Calculations on Sc5BN6 (space group P2/m) with r2SCAN meta-GGA yield a mean bond length between the B site and its 6 nearest neighbours of 2.135 Å.
Calculations on Sc2BN3 (space group C2/m) with r2SCAN meta-GGA yield a mean bond length between the B site and its 6 nearest neighbours of 2.068 Å.